Compound & Symmetry & Functional & Remark & ω_max(Γ) [cm-1] \\
\hline
Mo-Ir-Co-Pt compound Mo2IrCo2Pt3 & Pmm2 & PET-OMat-S (machine-learned potential) & without LO-TO splitting & 231 \\
Hg2CdSTe2 & I-4m2 & Stillinger-Weber (force field) & without LO-TO splitting & 325 \\
zirconium iridium antimonide (ZrIrSb) & P-62m & PBEsol & without LO-TO splitting & 218 \\
Ag-Cu-Bi compound AgCu3Bi3 & I4mm & MACE-MPA-0 (machine-learned potential) & without LO-TO splitting & 139 \\